BaSrTlTaO6 [#216] | HSEsol | volume: 14.2 Å³ per atom